Computed values

compound  space group  case  functional  remark  result  experimental value
Cs2TlCu3O3  I-4, no. 82  -  r²SCAN+U  -  volumetric mass density 5.64 g/cm3; E_hull (compound itself excluded from the hull) 43 meV atom⁻¹  -
Ag2BeSiTe4  I-42m, no. 121  -  HSE06  -  ΔH_f -0.20 eV per atom  -
Tl5SrTiTaSe8  P2, no. 3  -  r²SCAN+rVV10  -  pressure derivative of the average refractive index (dn/dP) 61.44 10⁻³ per GPa; highest AO figure of merit for longitudinal acoustic waves 240.34 10⁻¹⁵ s³/kg; maximum n⁷p²/(ρv) for Brillouin scattering 3079 10⁻⁹ m² s/kg  -
PbSn7O16  Cmmm  -  AMSET (on r²SCAN's bands)  -  photodiode electron mobility μ_n 275.5 cm2/V·s; μ_h (photodiode) 12.1 cm2/V·s  -
InSiSe3  C2/m, no. 12  -  r²SCAN+rVV10  -  volumetric mass density 5.02 g/cm3; E_hull (compound itself excluded from the hull) -52 meV atom⁻¹; cohesive energy (E_coh) 3.73 eV per atom  -
Lu3GeS2  C2/c  -  r2SCAN  -  second-largest principal plasma energy ħω_p as a fraction of the largest 0.99; α_sol (flat surface) 58 %; visible light transmittance of a film 10 nm thick 50 %; plasmonic quality factor −ε_1/ε_2 at 633 nm 0.00; reflectance (633 nm) 30 %; polarization-dependent reflectance difference (633 nm) 1 points  -
Mg2Ti3O8  Pmn21, no. 31  gap: HSE06, wavelength: 589, thickness: 500  r2SCAN  -  theoretical Kane energy parameter of the lowest vertical band-to-band transition 0.18 eV  -
KNbTe2  P63/mmc, no. 194  -  r2SCAN  -  bulk modulus B_0 47 GPa  -
LuScPd4Ag4  Amm2, no. 38  -  PBEsol  -  bulk modulus B_0 136 GPa  -
ordered Ti2NbGa0.5Al0.5H  I4/mmm, no. 139  -  PBEsol  -  G 60 GPa; Young's modulus (Y) 159 GPa  -
Ti5WO13  P-1, no. 2  -  HSE06  without LO-TO splitting  highest-frequency Γ mode without LO–TO splitting 1000 1/cm  -
wurtzite Ge0.5Si0.5  P63mc, no. 186  start: r²SCAN  GW (G0W0 from r²SCAN)  -  theoretical energy gap 1.11 eV  Ge0.5Si0.5 (alloy, amorphous): optical gap 1.45 eV (film, hydrogenated a-Si,Ge:H, about 50 at.% Ge, glow discharge, Tauc plot)
CaRhIr  Imma  spin-orbit: if heavy  the bands' velocities (r²SCAN, with PBEsol's spin-orbit correction)  -  bare plasma frequency from the r2SCAN functional, after any correction for spin-orbit effects 3.81 eV  -
HfSnO3  R3m  (11-20) surface  r2SCAN  -  E_vac − E_VBM 4.91 eV  -
ZrNb3O6  P6322, no. 182  (11-20)-oriented surface  r2SCAN  -  surface energy σ 1.52 J m-2  -
ordered Sc0.5Al9.5N9  P3m1, no. 156  -  r2SCAN  -  minimum ħω_p over polarizations 0.00 eV; second-largest principal plasma energy ħω_p as a fraction of the largest 1; α_sol (flat surface) 74 %; visible light transmittance of a film 200 nm thick 8 %; plasmonic quality factor −ε_1/ε_2 at 555 nm 0.00; reflectance (555 nm) 16 %  -
CsCu2Br3  Cmcm, no. 63  (111)-oriented surface  r²SCAN+rVV10  perhaps lowered by a distortion  surface energy σ 0.29 J m-2  -
SnO  P31c, no. 159  -  r²SCAN+rVV10  -  G 23 GPa; Young's modulus (Y) 59 GPa  -
Ba2LaNbO6  P21/c, no. 14  -  r2SCAN  -  volumetric mass density 6.18 g/cm3; E_hull (compound itself excluded from the hull) -16 meV atom⁻¹; cohesive energy (E_coh) 6.44 eV per atom  -
TlSb2O6  P-31m, no. 162  -  LDA  -  V/N 13.6 A^3/atom  -
TiNiPb  P-4m2, no. 115  -  PBEsol  -  V/N 17.7 A^3/atom  -
HfBr2  P63/mmc, no. 194  -  HSE06+D3  -  theoretical energy gap 1.12 eV  -
NiS  Fm-3m, no. 225  -  r2SCAN  -  G 71 GPa; Young's modulus (Y) 175 GPa  -
MgBe2N2  P-3m1  -  GW (G0W0 from r²SCAN)  -  theoretical energy gap 6.22 eV  -